According to r2SCAN, V4Ni5 (space group I4/mmm) has a Curie Weiss temperature of 1.7 K.